Simulation summary

Calculations on C16H14IN3O2 (P1) with rVV10 (remark: doubtful: the cell isn't fully relaxed) yield an average electron effective mass of 6.50 mₑ.